Compound; Space group; Theory; Result
SrTe3; P-421m; PET-OMat-S (machine-learned potential); "shear modulus (Hill average) 15.89 GPa; Young's modulus (Hill average) 41.16 GPa; elastic constant C11 44.88 GPa; elastic constant C12 33.13 GPa; elastic constant C13 21.17 GPa; elastic constant C33 61.14 GPa"
Hf6PdSb; Pm-3; PET-OMat-S (machine-learned potential); "shear modulus (Hill average) 56.48 GPa; Young's modulus (Hill average) 145.4 GPa; elastic constant C11 249.8 GPa; elastic constant C12 45.58 GPa; elastic constant C44 37.14 GPa; highest zone-centre vibration of the computed cell 203.3 cm⁻¹"
Y2Ir4RhB4; Fmmm; DFT-PBEsol; "shear modulus (Hill average) 117.2 GPa; Young's modulus (Hill average) 299.2 GPa; Poisson's ratio (Hill average) 0.277"
TaNb3Ni4Pt4; Pmm2; SevenNet-l3i5 (machine-learned potential); "shear modulus (Hill average) 29.49 GPa; Young's modulus (Hill average) 83.67 GPa; highest zone-centre vibration of the computed cell 242.5 cm⁻¹; Poisson's ratio (Hill average) 0.418; longitudinal speed of sound in a polycrystal 3.923 km/s; transverse speed of sound in a polycrystal 1.469 km/s"
Sr2Ca3IrPd; P-1; PET-MAD-S 1.6 (machine-learned potential); "shear modulus (Hill average) 13.72 GPa; Young's modulus (Hill average) 35.42 GPa; highest zone-centre vibration of the computed cell 218.9 cm⁻¹; energy of mixing from Sr2Ca3Ir2 and Sr2Ca3Pd2 in the C2/m structure -10.43 meV/atom; Poisson's ratio (Hill average) 0.291; longitudinal speed of sound in a polycrystal 3.187 km/s"
Cd6SSe2Te3; Cm; DFT-PBEsol; "shear modulus (Hill average) 14.29 GPa; Young's modulus (Hill average) 38.89 GPa; Poisson's ratio (Hill average) 0.360"
Mg3ZnAg2F10; Cm; DFT-PBEsol; "shear modulus (Hill average) 24.37 GPa; Young's modulus (Hill average) 65.83 GPa; highest zone-centre vibration of the computed cell 498.1 cm⁻¹; energy of mixing from Mg2AgF5 and Zn2AgF5 in the Cmcm structure 0.198 meV/atom; Poisson's ratio (Hill average) 0.351; longitudinal speed of sound in a polycrystal 4.860 km/s"
Cs2SnHg2Te4; C2/m; DFT-PBEsol; "shear modulus (Hill average) 11.71 GPa; Young's modulus (Hill average) 29.67 GPa; Poisson's ratio (Hill average) 0.266; longitudinal speed of sound in a polycrystal 2.375 km/s; transverse speed of sound in a polycrystal 1.340 km/s"
Mo2W2Cr9; R3m; PET-OMat-S (machine-learned potential); "shear modulus (Hill average) 66.82 GPa; Young's modulus (Hill average) 183.2 GPa; highest zone-centre vibration of the computed cell 382.9 cm⁻¹; energy of mixing from W4Cr9 and Mo4Cr9 in the R-3m structure 1.525 meV/atom; Poisson's ratio (Hill average) 0.370; longitudinal speed of sound in a polycrystal 5.684 km/s"
Ta2Pt2AlIn; P-4m2; DFT-PBEsol; "shear modulus (Hill average) 78.16 GPa; Young's modulus (Hill average) 205.2 GPa; energy of mixing from TaPtAl and TaPtIn in the F-43m structure 2.718 meV/atom; Poisson's ratio (Hill average) 0.313; longitudinal speed of sound in a polycrystal 4.686 km/s; transverse speed of sound in a polycrystal 2.446 km/s"
CsRbInBiI6; R3; MACE-MPA-0 (machine-learned potential); "shear modulus (Hill average) 4.43 GPa; Young's modulus (Hill average) 11.81 GPa; highest zone-centre vibration of the computed cell 106.1 cm⁻¹; Poisson's ratio (Hill average) 0.334; longitudinal speed of sound in a polycrystal 2.056 km/s; transverse speed of sound in a polycrystal 1.027 km/s"
InGa3Se4Te4; P1; PET-MAD-S 1.6+D3(BJ) (machine-learned potential); "shear modulus (Hill average) 16.92 GPa; Young's modulus (Hill average) 43.27 GPa; highest zone-centre vibration of the computed cell 242.2 cm⁻¹; Poisson's ratio (Hill average) 0.279; longitudinal speed of sound in a polycrystal 3.110 km/s; transverse speed of sound in a polycrystal 1.722 km/s"
K3LaF6; C2/m; SevenNet-l3i5 (machine-learned potential); "shear modulus (Hill average) 11.64 GPa; Young's modulus (Hill average) 30.46 GPa; Poisson's ratio (Hill average) 0.308; longitudinal speed of sound in a polycrystal 3.826 km/s; transverse speed of sound in a polycrystal 2.015 km/s; elastic Debye temperature 241.5 K"
BaSr3Se3Te; Pmmm; DFT-PBEsol; "shear modulus (Hill average) 25.10 GPa; Young's modulus (Hill average) 62.61 GPa; energy of mixing from Ba4Se3Te and Sr4Se3Te in the Pmmm structure 5.720 meV/atom; Poisson's ratio (Hill average) 0.247; longitudinal speed of sound in a polycrystal 3.924 km/s; transverse speed of sound in a polycrystal 2.274 km/s"
InAlTe3; P21/c; PET-OMAD-S (machine-learned potential); "shear modulus (Hill average) 8.84 GPa; Young's modulus (Hill average) 23.40 GPa; Poisson's ratio (Hill average) 0.324; longitudinal speed of sound in a polycrystal 2.539 km/s; transverse speed of sound in a polycrystal 1.296 km/s; elastic Debye temperature 134.6 K"
VFe4AlSi2; R-3m; PET-OMat-S (machine-learned potential); "shear modulus (Hill average) 137.6 GPa; Young's modulus (Hill average) 344.9 GPa; elastic constant C11 423.0 GPa; elastic constant C12 142.2 GPa; elastic constant C13 139.0 GPa; elastic constant C33 413.9 GPa"